Compound, Symmetry, System, Theory, Remark, Result
Ba2ZnSi3, Fmmm, "neutral Ba vacancy (VBa) (next to 8 Si and 4 Zn), cell size N_atoms = 24", HSE06, -, DOS within ~0.4 eV of EF 0.253 states/eV per atom
ScRu2Ge2, I4/mmm, -, OFR2, doubtful: it includes the strain energy of another functional's geometry, ΔEf -0.49 eV per atom
Sc5ZrRh6 (010) surface, Cmmm, film 20.2 angstroms in thickness, r2SCAN, -, electron work function 3.94 eV
Co4In4Sn2BiSb, Pm, -, PET-OMat-S (machine-learned potential), -, ΔEf 0.04 eV per atom